According to MACE-MPA-0 (machine-learned potential), Nb₁₅Al in No. 221 has a Voigt–Reuss–Hill shear modulus of 18.65 GPa, an aggregate Young's modulus Y (VRH) of 53.89 GPa, a C11 of 234.9 GPa, a C12 of 128.2 GPa, a C44 of 7.51 GPa and a Poisson's ratio from the Hill-averaged bulk and shear moduli of 0.445.
According to PET-OMat-S (machine-learned potential), L12 HfPt₃ has a Voigt–Reuss–Hill shear modulus of 99.92 GPa, an aggregate Young's modulus Y (VRH) of 261.5 GPa, a C11 of 324.6 GPa, a C12 of 179.3 GPa, a C44 of 123.7 GPa and a Poisson's ratio from the Hill-averaged bulk and shear moduli of 0.309.
At the SevenNet-l3i5 (machine-learned potential) level, ScInPbI₆ in No. 149 shows a Voigt–Reuss–Hill shear modulus of 3.73 GPa, an aggregate Young's modulus Y (VRH) of 9.72 GPa, a C11 of 16.76 GPa, a C12 of 8.99 GPa, a C13 of 4.89 GPa and a C33 of 9.04 GPa.
At the DFT (PBEsol) level, ScRh in No. 123 shows a Voigt–Reuss–Hill shear modulus of 60.86 GPa, an aggregate Young's modulus Y (VRH) of 161.3 GPa, a Poisson's ratio from the Hill-averaged bulk and shear moduli of 0.325, an aggregate compressional wave velocity V_P of 5.563 km/s, a polycrystalline shear wave velocity of 2.831 km/s and a Debye temperature (elastic) of 373.5 K. Measurements on ScRh (CsCl type, Pm-3m) find a Debye temperature of 409 K (calorimetric, extrapolated to 0 K).
At the MACE-MPA-0 (machine-learned potential) level, sodium orthotantalate in No. 121 shows a Voigt–Reuss–Hill shear modulus of 16.71 GPa, an aggregate Young's modulus Y (VRH) of 44.40 GPa, a C11 of 55.32 GPa, a C12 of 34.74 GPa, a C13 of 37.48 GPa and a C33 of 58.32 GPa.
At the PET-OMat-S (machine-learned potential) level, Mg5PrLu2 in I4/mmm shows a Voigt–Reuss–Hill shear modulus of 20.87 GPa, an aggregate Young's modulus Y (VRH) of 53.12 GPa, a C11 of 80.52 GPa, a C12 of 1.02 GPa, a C13 of 34.16 GPa and a C33 of 51.34 GPa.
At the PET-MAD-S 1.6 (machine-learned potential) level, Hf5Ir in C2/m (on the lattice of Ta5Ir) shows a Voigt–Reuss–Hill shear modulus of 62.77 GPa, an aggregate Young's modulus Y (VRH) of 170.7 GPa, a Poisson's ratio from the Hill-averaged bulk and shear moduli of 0.360, an aggregate compressional wave velocity V_P of 4.054 km/s, a polycrystalline shear wave velocity of 1.897 km/s and a Debye temperature (elastic) of 246.3 K.
At the PET-OMat-S (machine-learned potential) level, MgZrPdAg in No. 216 shows a Voigt–Reuss–Hill shear modulus of 25.19 GPa, an aggregate Young's modulus Y (VRH) of 69.77 GPa, a C11 of 122.4 GPa, a C12 of 90.44 GPa, a C44 of 34.16 GPa and a Poisson's ratio from the Hill-averaged bulk and shear moduli of 0.385.